Within r2SCAN meta-GGA, ZrGeSi in Cmcm (no spin) is found to have a volume of 17.5 Å³ per atom.

Within r2SCAN+rVV10, ordered LaSb₀.₅P₀.₅ in R3̄m, No. 166 is found to have a volume of 31.0 Å³ per atom.

MgPd2Sn in P4/mmm was studied in r2SCAN meta-GGA, where its volume equals 16.8 Å³ per atom.

CuBe₂AlTe₄ in P4̄2m, No. 111 was studied in r2SCAN+rVV10, where its volume equals 24.7 Å³ per atom.

Within GGA-PBEsol, ThCuSb2 in P4/nmm is found to have a volume of 23.1 Å³ per atom.

Tl₃AlF₆ in C2/m, No. 12 was studied in r2SCAN+rVV10, where its volume equals 16.7 Å³ per atom.

PbTaF₇ in P2₁, No. 4 was studied in r2SCAN meta-GGA, where its volume equals 17.9 Å³ per atom.

Within r2SCAN meta-GGA, ZnAl2Rh2O7 in P63mc is found to have a volume of 10.1 Å³ per atom.

Within r2SCAN meta-GGA, EuRu2Ga2B in P4/mmm is found to have a volume of 16.2 Å³ per atom.

Within r2SCAN meta-GGA, YNi₃Ru₃P₄ in P6̄m2, No. 187 is found to have a volume of 13.3 Å³ per atom.

PrYCo₂I in P6̄m2, No. 187 was studied in GGA-PBEsol, where its volume equals 22.6 Å³ per atom.

BaRh in Pm3̄m, No. 221 was studied in GGA-PBE, where its volume equals 26.5 Å³ per atom.